Simulation summary

r²SCAN predicts that FeGaN2 [I-42d] has a calculated bandgap energy of 1.51 eV.

HSEsol predicts that Cu<sub>2</sub>CdHfTe<sub>4</sub> [No. 111] has a calculated bandgap energy of 2.28 eV.

r2SCAN+U+rVV10 gives Na<sub>3</sub>Mn<sub>2</sub>FeO<sub>6</sub> [No. 12] a net spin moment of 0.00 μB per atom.

r2SCAN+rVV10 gives K2FeCl5 [C2/c] a net spin moment of 0.00 μB per atom.

HSE predicts that magnesium sulfate [No. 141] has a formation energy of -1.95 eV atom⁻¹. When MgSO4 (orthorhombic) is measured, the formation enthalpy is -1284.9 kJ/mol (298 K).

r2SCAN+U+rVV10 gives Fr<sub>3</sub>FeCl<sub>5</sub> [No. 63] a calculated density of 5.17 g/cm³ and a signed distance to the hull of all other phases (positive above) of 47 meV atom⁻¹.

r2SCAN+U predicts that Li2NiMoO4 [C2/c] has a volume of 9.4 Å³ per atom.

r²SCAN predicts that Rb<sub>2</sub>PdTe<sub>2</sub> [No. 71] has a calculated bandgap energy of 0.83 eV.